Calculated properties

| crystal | symmetry | case | functional | remark | result |
|---|---|---|---|---|---|
| Hf1 O2 | Pca2_1 | O vacancy (VO), at the O site with 4 Hf neighbors (average distance 2.18 Å), spin moment 0 μB in the 0 charge state and 1 μB in the -1 charge state | DFT (r2SCAN) | such values missed their lab check | E_rel (q = 0, from the q = -1 geometry) 0.81 eV; Huang–Rhys factor S for relaxation in charge state 0 from the geometry of charge state -1 24; effective harmonic phonon energy of the q = 0 potential energy curve in the 0/-1 configuration coordinate diagram 26 meV; effective harmonic phonon energy of the q = -1 potential energy curve in the 0/-1 configuration coordinate diagram 24 meV; luminescence band width at 0 K for capture of a hole by the defect with charge -1 0.46 eV |
| water molecule taken up intact or as two OH groups by an amorphous oxide of indium, gallium and zinc in the atomic ratio 1:3:6 | - | at a site beside a void where it rests at charge 0 as two hydroxyls, with O bonded to Ga at 1.93 Å, Zn at 2.18 Å, In at 2.28 Å, and O bonded to Zn at 2.00 Å, Zn at 2.08 Å, Ga at 2.12 Å | DD-PBE0 | a learned potential made the glass; not checked against measurements, and a related check on crystals missed; one site in one model | energy of two hydroxyls relative to the intact molecule -0.35 eV |
| HfO2/SiO2 gate stack on Si(110) | - | Si dangling bond (backed by three Si, a centre of the Pb family) (charge 0; spin moment 1 μB; 0.8 Å into the Si from the Si/SiO2 interface at the channel's upper face; nearest its centre are Si at 0.0 Å, Si at 2.3 Å and Si at 2.3 Å) in a stack | PBEsol on HSE06 geometries | atoms' shifts narrowly missed their lab check; one small model of the interface | initial-state ΔBE(Si 2p) due to the defect (avg. of 2 atoms, 3.7 Å from defect center) -0.01 eV; initial-state ΔBE(Si 2p) due to the defect (avg. of 2 atoms, 3.8 Å from defect center) 0.01 eV; initial-state shift in the 2p binding energy of one silicon atom caused by the defect centered 3.9 Å away 0.01 eV; initial-state shift in the 1s binding energy of one oxygen atom caused by the defect centered 4.0 Å away 0.00 eV; initial-state shift in the 2p binding energy of one silicon atom caused by the defect centered 4.0 Å away -0.01 eV; initial-state shift in the 2p binding energy of one silicon atom caused by the defect centered 4.1 Å away 0.00 eV |
| W(110) (clean surface) | - | reaction [C2H5O]* + HfCp2Me2 → Me* + [C2H5O]Hf(C5H5)2Me (HfCp2Me2 = bis(cyclopentadienyl)dimethylhafnium) at a full inhibitor layer of ethanol (bound by EtOH → C2H5O* + ½ H2; 6.7 per nm²), less one molecule per cell,, 10 Pa gas pressure, 1.48 nm² cell | transition-state theory on rev-vdW-DF2//r²SCAN+rVV10 | not checked against measurements; the reference layer relaxed to a lower form; the separated products may be too high; with estimated vibrations | E_a,des of the gaseous product at 250 °C (Arrhenius) 0.99 eV; log10 of the rate coefficient for desorption of the gaseous product in s⁻¹ at 250 °C 11.8 |
| amorphous SiO2 with 4.1 × 10¹⁴ Si-CH3 groups/cm² | - | etch step (*O)3Si(CH3) + HCl(g) → (*O)3SiCl + CH4(g) (HCl replacing CH3), at the Si atom initially coordinated to three O at 1.61, 1.64 and 1.66 Å and one C at 1.84 Å, breaking the 1.84 Å bond, 1.45 nm² supercell | RPBE//r²SCAN+rVV10 | not checked against measurements; may include the release of crowding strain; one patch of a glass that a learned potential made; one site of one small amorphous model | net energy change from isolated reactants to isolated products -0.96 eV; energy of the adsorbed products relative to the separated reactants -0.86 eV; energy required to desorb the volatile reaction product -0.11 eV |
| Hf-substituted anatase TiO2 (4 Hf on Ti sites per 8 formula units) | - | one quasi-random structure, cell and atomic positions fully optimized | DFT-LDA | the same calculation in r2SCAN+rVV10 missed its lab check; these methods wrongly put other TiO2 phases below rutile | relative energy (rutile = 0) -36.8 meV per formula unit |
| the reaction AlH(CH3)2Cl* + Ir(CO)3* → Al(CH3)2Cl* + IrH(CO)3* on Al/Ir-terminated IrAl(110) | - | - | optB88-vdW//rev-vdW-DF2 | the same calculation in rev-vdW-DF2 missed its lab check; a bond is so stretched that an adsorbate may be little more than its pieces | ΔE‡ from the separately adsorbed reactants 1.05 eV |
| RuO4(ads) on freestanding ML-WSe2 | - | adsorbed as the whole molecule, 0.66 per square nanometre | r²SCAN+rVV10 | the gap nearly closes, so it's sensitive to the cell and method | minimum nonbonded Ru(ads)···Se(surf) distance 3.81 angstrom; largest Ru-O bond length change upon adsorption 0.009 angstrom |
| PtHg4 | Im-3m | r2SCAN structure | LAK + Boltzmann transport with a constant relaxation time | the same calculation in r2SCAN missed its lab check on Hall coefficients for a constant mean free path | weak-field ordinary Hall coefficient at 295 K 22.3 ×10⁻¹⁰ m³/C |
| single gas-phase pair of neutral Rb and Cs atoms | - | for the lowest state found, signed by the polarity of the cesium end | scalar-relativistic r²SCAN | - | μ at 2.4 Å separation 1.02 D; μ at 2.6 Å separation 1.21 D; μ at 2.8 Å separation 1.32 D; μ at 3 Å separation 1.36 D; μ at 3.25 Å separation 1.38 D; μ at 3.5 Å separation 1.42 D |
| gaseous Ni(dmap)2 | - | 10 Pa in 100 Pa of N2, dmap: 1-dimethylamino-2-propoxide | unimolecular rate theory on ωB97M(2)//PBE0-D3(BJ) | the same calculation in ωB97M-V missed its lab check on main-group rates; faster routes may be missing; the fastest channel needs a change of spin, so may be far slower; a ground state's spin is unsure | log10 of the total unimolecular decomposition rate constant in s⁻¹ at 100 °C, one-step channels -17.2; log10 of the total unimolecular decomposition rate constant in s⁻¹ at 200 °C, one-step channels -8.7; log10 of the total unimolecular decomposition rate constant in s⁻¹ at 300 °C, one-step channels -3.2; log10 of the total unimolecular decomposition rate constant in s⁻¹ at 400 °C, one-step channels 0.1; temperature giving a total first-order rate constant of 0.01 s⁻¹ for one-step unimolecular decomposition 330 °C |
| an adlayer of C2H5 on Al-terminated γ-TiAl(110) | - | 1.37 nm² cell | r²SCAN+rVV10//rev-vdW-DF2 | not checked against measurements; the surface itself rearranges; the slab's lower magnetic state isn't used | mean formation energy per adsorbate at 6.6 per nm², against CH4(g) and H2(g) 1.41 eV |
| Al3 Ta1 | I4/mmm | D0_22 structure, 0.2 at.% excess Al | PBEsol + dilute-defect thermodynamics | the same calculation in r2SCAN missed its lab check on diffusion in compounds | total effective activation energy (vacancy formation plus migration) for diffusion perpendicular to the c axis by Al vacancies at 300 °C 3.06 eV; effective activation energy for diffusion in the basal plane via the Al antisite-vacancy pair at 300 °C (formation + migration) 4.85 eV; effective activation energy for diffusion in the basal plane via the Ta antisite-vacancy pair at 300 °C (formation + migration) 6.18 eV; effective activation energy of diffusion perpendicular to the c axis at 300 °C, Al interstitial mechanism, formation and migration included 4.75 eV; effective activation energy of diffusion perpendicular to the c axis at 300 °C, Ta interstitial mechanism, formation and migration included 8.77 eV |
| (2×1)-reconstructed Si(100) surface with each dimer atom capped by one H | - | Si atom (in Cl3Si; bonded to 3 Cl, and to Si of the surface) of the adsorbed product of the step Si-H* + SiCl4 → Si-SiCl3* + HCl, surface coverage 0.85 nm⁻² | HSE06 ΔSCF on r²SCAN+rVV10 geometries | its lab check passed, but had no case like this; the product may have lower forms | binding energy E_b of the silicon 2p3/2 level with respect to the vacuum level of the surface without adsorbates (calibrated to one measured line) 107.09 eV; Si 2p3/2 core-level shift with respect to the substrate line 3.18 eV |
| N2 O1 Si2 | Cmc2_1 | Rh dopant on a Si site (RhSi) | DD-RSH-CAM | less sure for a partly filled d or f shell; the host's gap may be too wide | (+/0) thermodynamic transition level above the valence band edge 1.91 eV; (+/0) thermodynamic transition level below the conduction band edge 6.20 eV; (0/-) thermodynamic transition level above the valence band edge 3.50 eV; (0/-) thermodynamic transition level below the conduction band edge 4.61 eV; (-/2-) thermodynamic transition level above the valence band edge 4.86 eV; (-/2-) thermodynamic transition level below the conduction band edge 3.25 eV |
| amorphous InGaZnO_x (In/Ga/Zn molar ratio 3/2/1) | - | O atom (bonded to 1 In, 2 Ga and 1 Zn at 1.88 to 2.42 Å), defect-free quenched configuration #1 | HSE06 on r²SCAN geometries | such values missed their lab check; a learned potential made the glass | C_Q (e²qQ/h) of ¹⁷O 4.77 MHz |